{"compound": "gaseous TeCl(OtBu)", "system": "name: (tert-butoxo)chlorotellurium", "method": "binary-encounter-Bethe (BEB) theory on Hartree-Fock orbitals with an ωB97M-V threshold", "remark": "not checked against measurements", "electron energy at the ionization cross section maximum [eV]": 72}
{"compound": "gaseous Mg(OAc)", "system": "name: (acetato)magnesium", "method": "binary-encounter-Bethe (BEB) theory on G0W0 levels//ωB97X-D3(BJ)", "remark": "not checked against measurements", "electron energy at the ionization cross section maximum [eV]": 74}
{"compound": "gaseous SH(NMe2)", "system": "name: (dimethylamido)hydridosulfur", "method": "binary-encounter-Bethe (BEB) theory on G0W0 levels//ωB97X-D3(BJ)", "remark": "not checked against measurements", "electron energy at the ionization cross section maximum [eV]": 70}
{"compound": "gaseous MgCl(NEtMe)", "system": "name: chloro(ethylmethylamido)magnesium", "method": "binary-encounter-Bethe (BEB) theory on G0W0 levels//ωB97X-D3(BJ)", "remark": "not checked against measurements", "electron energy at the ionization cross section maximum [eV]": 68}
{"compound": "gaseous InCl2(dmae)", "system": "name: dichloro(2-dimethylaminoethoxo)indium", "method": "binary-encounter-Bethe (BEB) theory on G0W0 levels//ωB97X-D3(BJ)", "remark": "not checked against measurements", "electron energy at the ionization cross section maximum [eV]": 77}
{"compound": "gaseous SiF3(hmds)", "system": "name: (bis(trimethylsilyl)amino)trifluorosilane", "method": "binary-encounter-Bethe (BEB) theory on G0W0 levels//ωB97X-D3(BJ)", "remark": "not checked against measurements", "electron energy at the ionization cross section maximum [eV]": 78}
{"compound": "gaseous SnMe(SiH3)", "system": "name: methyl(silyl)tin", "method": "binary-encounter-Bethe (BEB) theory on G0W0 levels//ωB97X-D3(BJ)", "remark": "not checked against measurements", "electron energy at the ionization cross section maximum [eV]": 54}
{"compound": "gaseous Ca(O2CH)", "system": "name: (formato)calcium", "method": "binary-encounter-Bethe (BEB) theory on G0W0 levels//ωB97X-D3(BJ)", "remark": "not checked against measurements", "electron energy at the ionization cross section maximum [eV]": 64}
{"compound": "gaseous GaH2(AsH3)", "system": "name: (arsine)dihydridogallium", "method": "binary-encounter-Bethe (BEB) theory on G0W0 levels//ωB97X-D3(BJ)", "remark": "not checked against measurements", "electron energy at the ionization cross section maximum [eV]": 60}
{"compound": "gaseous BCl(NH2)2", "system": "name: diaminochloroborane", "method": "binary-encounter-Bethe (BEB) theory on G0W0 levels//ωB97X-D3(BJ)", "remark": "not checked against measurements", "electron energy at the ionization cross section maximum [eV]": 74}
{"compound": "gaseous Si(NEt2)(OMe)2", "system": "name: (diethylamido)dimethoxosilicon", "method": "binary-encounter-Bethe (BEB) theory on G0W0 levels//ωB97X-D3(BJ)", "remark": "not checked against measurements", "electron energy at the ionization cross section maximum [eV]": 76}
{"compound": "gaseous SiCl2(OH)2", "system": "name: dichlorodihydroxysilane", "method": "binary-encounter-Bethe (BEB) theory on G0W0 levels//ωB97X-D3(BJ)", "remark": "not checked against measurements", "electron energy at the ionization cross section maximum [eV]": 79}